Cr<sub>3</sub>N<sub>2</sub> in R-3m / r²SCAN / DOS near E<sub>F</sub> (about ±0.2 eV) 0.696 states/eV per atom